| Crystal | Symmetry | System | Functional | Remark | Result |
|---|---|---|---|---|---|
| tetragonal Ta4Rh | I4/m, No. 87 | - | DFT-PBEsol | - | mean atomic volume 16.8 A^3/atom |
| triclinic C23H25NO4 | P-1, No. 2 | at a pressure of 2 GPa | HSE06+D3(BJ) | doubtful: the cell isn't fully relaxed; without LO-TO splitting | highest phonon wavenumber at q = 0 (without LO–TO splitting) 3291 cm-1 |
| monoclinic WMo3S7Te | Pm, No. 6 | - | GFN1-xTB (tight binding) | doubtful: it relaxed to a cell whose proportions differ from the given one's by over 8% | mean atomic volume 17.9 A^3/atom |
| monoclinic TiVPtS6 | Cm, No. 8 | (010) plane strained biaxially by -2% | rev-vdW-DF2 | - | net magnetization 0.11 μB per atom |
| triclinic BaNa2SiS3Se | P1, No. 1 | - | DFT-PBEsol | doubtful: it relaxed to a cell whose proportions differ from the given one's by over 8% | median ħω of optical transitions 6.087 eV |
| monoclinic InTaO4 | - | under uniaxial strain of -3% in the [100] direction | DFT-PBEsol | - | electron effective mass 1.04 m0 |
| orthorhombic In2CuMnS4 | Amm2, No. 38 | - | DFT-HSE06 | - | net magnetization 0.54 μB per atom |
| monoclinic Ga2Y3N5 | C2/m, No. 12 | - | DFT-HSE06 | - | theoretical density 6.072 g cm⁻³; average nearest-neighbor distance 2.093 Å; lattice parameter along the a axis 10.17 Å; lattice parameter b 4.778 Å; lattice parameter c 6.891 Å; lattice angle β of the conventional cell 129.0 degrees |
| C2H7N3S2 | P-1 | - | rVV10 | - | computed minimum direct band gap 1.408 eV |
| orthorhombic Au2CdPbS4 | Pmn2_1, No. 31 | - | DFT-HSE06 | - | computed minimum direct band gap 0.871 eV |
| rhombohedral Ba4Pd4Li3AuZn4 | R3m, No. 160 | - | DFT-PBEsol | - | mean atomic volume 23.5 A^3/atom |
| Y2GaAl | P4/mmm | - | DFT (LDA) | - | E_form -0.56 eV atom⁻¹ |
| LaTaO4 | Pbca | +2.4% biaxial strain in the (001) plane | r2SCAN+SOC | - | electron effective mass 0.80 m0 |
| W3Ti2Si2C7 | R3m | -2% uniaxial strain along [0001] | PET-OMat-S (machine-learned potential) | - | mean atomic volume 12.3 A^3/atom |
| hexagonal Xe | P6_3/mmc, No. 194 | under biaxial strain of -3.6% in the (0001) plane, other dimensions fixed | r2SCAN+D3(BJ) | - | E(ε) − E(0) 4.729 meV/atom; average in-plane stress (tensile positive) -0.396 GPa |
| trigonal V6AlSn | P3, No. 143 | - | DFT-r2SCAN | - | mean atomic volume 14.4 A^3/atom |
| monoclinic C16H6Cl2N4 | P2_1/c, No. 14 | at a pressure of 1 GPa | r2SCAN+D3(BJ) | doubtful: the cell may not be fully relaxed | computed band gap 1.43 eV |
| orthorhombic SmNdMn2Ni8 | Pmmm, No. 47 | - | DFT-PBE | - | lattice parameter along the a axis 3.950 Å; lattice parameter b 5.033 Å; lattice parameter c 8.712 Å |
| rhombohedral Li2ReSe3 | R-3c, No. 167 | - | MACE-MPA-0 (machine-learned potential) | - | K0 59 GPa |
| monoclinic In5AlP4Sb2 | Pm, No. 6 | - | DFT (LDA) | - | computed band gap 0.00 eV |
| W4Ru2CoCu | Amm2 | -2% uniaxial strain along [001] | MACE-MPA-0 (machine-learned potential) | - | E(ε) − E(0) 4.833 meV/atom; stress along the uniaxial loading direction (positive for tension) -5.446 GPa |
| monoclinic CSi5 | P2/c, No. 13 | - | DFT-PBEsol | - | mean atomic volume 16.2 A^3/atom |
| triclinic HfTa2AlC4 | P1, No. 1 | - | PET-MAD-S 1.6 (machine-learned potential) | - | mean atomic volume 11.1 A^3/atom |
| Mo2VReS8 | Imm2 | -1.2% biaxial strain in the (010) plane | PET-OMat-S+D3(BJ) (machine-learned potential) | - | mean atomic volume 16.9 A^3/atom |
| trigonal SnPt3S4Se4 | P3m1, No. 156 | - | SCAN | doubtful: it includes the strain energy of another functional's geometry | E_form -0.49 eV atom⁻¹ |
| rhombohedral PtHgF6 | R-3, No. 148 | - | WC | - | hole effective mass mh* harmonically averaged over directions 2.824 m0 |
| monoclinic Be2Si2P3Bi | C2, No. 5 | - | DFT-r2SCAN | - | electron effective mass 0.24 m0 |
| PbGe2Si5 | Pmm2 | - | DFT-PBEsol | - | wavenumber of the lowest-lying optical phonon at the Brillouin zone centre (negative if imaginary) 46.18 cm-1 |
| rhombohedral GaAl3P3Sb | R3m, No. 160 | - | DFT-r2SCAN | - | elastic stiffness constant C13 39.57 GPa; elastic stiffness constant C33 157.7 GPa; elastic stiffness constant C44 41.52 GPa; VRH Poisson's ratio 0.253; hardness (Vickers, empirical estimate) 7.002 GPa; longitudinal acoustic velocity (polycrystalline average) 6.444 km s⁻¹ |
| CsAsCl6 | F-43m | - | DFT-PBEsol | - | wavenumber of the lowest-lying optical phonon at the Brillouin zone centre (negative if imaginary) 38.13 cm-1; optical anisotropy Δn (ne − no) 0.000 |
| tetragonal Nb2Ru | I4/mcm, No. 140 | - | SevenNet-l3i5 (machine-learned potential) | - | mean atomic volume 17.6 A^3/atom |
| orthorhombic Si3N | Cmmm, No. 65 | at a pressure of 3 GPa | r2SCAN+rVV10 | - | mean atomic volume 24.5 A^3/atom |